gaseous BiMe2, name: dimethylbismuth by ωB97M-V//ωB97X-D3(BJ) (remark: not checked against measurements) -> IE_v 7.18 eV, EA_vert 0.80 eV, adiabatic electron affinity (AEA) 0.90 eV, anion VDE 0.90 eV